crystal  case  functional  remark  result
transition state for B diffusion into Co/Si-terminated CoSi$_2$(110)  B areal density 1.2 nm⁻², path endpoints: lowest-energy sites on the surface and up to 2.15 Å below it  rev-vdW-DF2  -  vibrational wavenumber of B in the frozen host (lower of two modes normal to the path) 487 cm^-1; larger of the two boron normal-mode frequencies transverse to the reaction path with the host immobilized 723 cm^-1
excess boron atom in a-W$_2$N  in one cell, at the most stable site, with nearby atoms W 2.14, W 2.19, W 2.20, W 2.29, W 2.29, W 2.37, W 2.49 Å away  DFT-r2SCAN  a most stable site has a host atom moved to another place, and a lower one may have been missed; a learned potential made the glass  vibrational frequency ν$_{min}$ of B (lowest of 3 modes, fixed host) 445 cm^-1; B vibrational frequency (host atoms fixed, middle of three modes) 653 cm^-1; frequency of the highest of three localized B vibrations with the host held fixed 761 cm^-1